DFT-LDA predicts that C49 TiSi2 in Cmcm has a theoretical band gap of 0.0 eV. As measured, it has a band gap of 0 eV (C49, metallic, no gap). PW91 predicts that Tl2VCS in P-6m2 (remark: doubtful) has a net magnetic moment of 0.2 μB per atom. revPBE gives Y8BiSb3S6 in P-6m2 (remark: doubtful: it includes the strain energy of another functional's geometry) a formation energy of -1.5 eV per atom. DFT (PBE) gives Y substituting for Sr in BaSr2P2O8 in R-3m (1 in 4) a lattice constant c of 20.46 Å, a mean distance from the doped site to its 10 nearest neighbours of 2.769 Å and a change in volume per atom of 1.088 %.